Formula  Space group  System  Method  Remark  Result
3C-SiC  F-43m  Na on Si's site  r2SCAN with HSE06 band edges  a further charge may be stable  highest stable charge 0.00 e
rutile TiO2  P42/mnm  interstitial Ru  r2SCAN with HSE06 band edges  a lower state may be missing; a further charge may be stable  highest stable charge 6 e; lowest stable charge 0.00 e
an adatom of Ti on free-standing monolayer MoS2 (2H) under 4% biaxial tension  -  -  HSE06 hybrid DFT  a charge is only barely stable  highest stable charge 2 e; lowest stable charge 0.00 e
h-BN  P63/mmc  O on N's site  r2SCAN+rVV10 with HSE06 band edges  this method missed its lab check  highest stable charge 1 e; lowest stable charge -1 e
hafnium zirconate  P-1  In replacing Hf (In<sub>Hf</sub>), an ordered alloy  DD-RSH-CAM  this method missed its lab check  highest stable charge 3 e; lowest stable charge -1 e